Simulation summary

Calculations on neutral Hᵢ in Zn₅S₄Te (space group I4̄, no. 82) (30-atom supercell) with r2SCAN+D3(BJ)-ATM yield a net spin magnetic moment per cell of 1 Bohr magnetons and a largest local magnetic moment (spin contribution) of 0.399 Bohr magnetons.
Calculations on CoPd₃Ni₄ (space group I4/mmm, no. 139) with PBEsol yield a bulk modulus B of 215 GPa.
With HSE06, we obtain for an InGeTe₃(010) slab (space group P2₁/m, no. 11) (4.2 Å thick film) (remark: doubtful: it includes the strain energy of another functional's geometry) a surface energy σ of 0.15 J/m2.
With r2SCAN, we obtain for Pd8Te (space group I4/mmm) a formation energy from the elements of -0.14 eV atom⁻¹.
With r2SCAN+rVV10+SOC, we obtain for Ag_Ge (6-fold site) in Al₆Ge₅ (space group R3̄c, no. 167) (1/20 substitution) (remark: doubtful: it includes the strain energy of another functional's geometry) an energy of substitution of 1.18 eV.
Calculations on Sc5CoNi4 (space group P4/mmm) with HISS yield a D(E) averaged from about 0.2 eV below to about 0.2 eV above E_F of 0.364 states/eV per atom, a spin polarization near the Fermi level of 31.11 % and a largest local magnetic moment (spin contribution) of 1.488 Bohr magnetons.
Calculations on Se_O (site 2 of 2) in a sheet of Co₂TeO₃Cl₂ (1/12 substitution) with LDA+U yield a net spin magnetic moment per cell of 24 Bohr magnetons and a largest local magnetic moment (spin contribution) of 2.632 Bohr magnetons.
With PBEsol, we obtain for the (010) surface of BeHgZnTe3 (space group Imm2) (8.5 Å film) a calculated band gap E_g of 1.27 eV.
With PBEsol, we obtain for Ni₅SbGe₂S₈ (space group P1, no. 1) (small pair separation) a D(E) averaged from about 0.4 eV below to about 0.4 eV above E_F of 0.625 states/eV per atom.
Calculations on the (010) surface of BaC2 (space group C2/c) (9.4 Å film) with HSEsol yield a calculated band gap E_g of 3.12 eV.
Calculations on Sn_As (3-fold site) in As₄Se₃ (space group R3̄m, no. 166) (1/16 substitution) with HSE06+D3(BJ) yield a calculated HOMO-LUMO gap of 0.000 eV.
Calculations on P_S in MgAg₂GeS₄ (space group I4̄, no. 82) (1/16 substitution) with r2SCAN yield an energy of substitution of 1.95 eV.
With PBEsol, we obtain for YNiAlGa (space group Cmc2₁, no. 36) a volume per atom of 17.0 Å³/atom.
With HSE06, we obtain for a LaIrAuGa₂(100) slab (space group P4/nmm, no. 129) (8.6 Å thick film) a calculated band gap E_g of 0.00 eV.
Calculations on FeNi6Ge (space group P4/mmm) with PBEsol+DMFT yield a largest long-lived d-shell local moment in the paramagnetic state of 2.603 Bohr magnetons and a maximum instantaneous local moment of a d shell of 2.807 Bohr magnetons.
Calculations on TiTa2VSi8 (space group C2) with WC yield a D(E) averaged from about 0.4 eV below to about 0.4 eV above E_F of 0.465 states/eV per atom.
With HSE03, we obtain for a Ca₃PdIn₃Sn₂(101̄0) slab (space group P6̄2m, no. 189) (6.5 Å thick film) a calculated band gap E_g of 0.00 eV.
With r2SCAN, we obtain for Al_Zn (site 2 of 2) in CdZn₃O₄ (space group R3̄m, no. 166) (Al doping level: 8.33%) an a-axis length of 3.076 angstrom, a c-axis lattice parameter of 30.76 angstrom, an average distance from the dopant site to its 6 nearest neighbors of 1.979 angstrom and a change in cell volume per atom of 0.096 %.
Calculations on neutral Rbᵢ in CsRbPdS₂ (space group Imm2, no. 44) (35-atom cell, μ_i = μ_i(pure element)) with HSE06 (remark: doubtful: it includes the strain energy of another functional's geometry) yield an E_form of 2.21 eV.
Calculations on CoPtSn8 (space group C222) with MACE-MPA-0 (machine-learned potential) yield a VRH shear modulus G of 23.90 GPa, a modulus of elasticity (Hill average) of 63.62 GPa, a highest phonon frequency at q = 0 for the cell used in the calculation of 183.5 cm⁻¹, a PtSn₄–CoSn₄ mixing energy (Ccce endmembers as reference) of -1.808 meV per atom, a Voigt-Reuss-Hill Poisson ratio ν_VRH of 0.331 and a polycrystalline P-wave velocity of 3.334 km/s.
With r2SCAN, we obtain for the (11-20) surface of NaIBr2 (space group P63/mmc) (6.9 Å film) an ionisation energy of 6.12 eV.
Calculations on the (11-20) surface of Cd3HgS2Se2 (space group R3m) (6.3 Å film) with PET-MAD-S 1.6+D3(BJ) (machine-learned potential) yield a surface energy σ of 0.50 J/m2.
With SevenNet-l3i5 (machine-learned potential), we obtain for neutral v_Hf (next to 3 S and 3 Se) in Hf₂VS₃Se₃ (space group P1, no. 1) (36-atom cell, μ_i = μ_i(pure element)) (remark: doubtful: it includes the strain energy of another functional's geometry) an E_form of 6.89 eV.
Calculations on Pb₃SSe₂ (space group P2₁/m, no. 11) with SevenNet-0 (machine-learned potential) yield a volume per atom of 29.1 Å³/atom.